Computed values

We ran HSE06 on Ca$_{2}$PdPtH$_{8}$ (C2/m) and found that its energy of formation is -0.49 eV per atom. We ran PET-OMAD-S (machine-learned potential) on Ti$_{3}$VC$_{4}$ (Pm$\bar{3}$m) and found that its shear modulus (Hill average) is 155.0 GPa, its Young's modulus (Hill average) is 386.9 GPa, its highest zone-centre vibration of the computed cell is 617.7 cm⁻¹, its energy of mixing from TiC and VC in the Fm-3m structure is -6.771 meV/atom, its Poisson's ratio (Hill average) is 0.248 and its longitudinal speed of sound in a polycrystal is 9.386 km/s.